Calculated properties

When the (11-20) surface of MgAs2O6 in P-31m (9.6 Å film) is calculated with PBEsol, the ionization energy is 7.7 eV.